gas-phase protolysis Pt(MeCp)(CH3)3 + CH3CH2OH → Pt(CH3CH2O)(MeCp)(CH3)2 + CH4
functional: ωB97X-D3(BJ)
r(Pt–O) for the bond formed in the first product: 2.00 Å
BO_Mayer(Pt–O) of the new bond in product 1: 0.70
q_Pt (Hirshfeld, product 1): 0.55 e
length of the newly formed H–C bond in the second product: 1.10 Å
Mayer bond order of the new H-C bond in the second product: 1.00

homogeneous gas reaction of Pt(CH₂CHCH₂)₂ with N₂O yielding PtO(CH₂CHCH₂)₂ and N₂ by transfer of an oxygen atom
functional: ωB97X-D3(BJ)
remark: a species has a lower, rearranged form
r(Pt–O) for the bond formed in the first product: 1.76 Å
BO_Mayer(Pt–O) of the new bond in product 1: 1.59
q_Pt (Hirshfeld, product 1): 0.48 e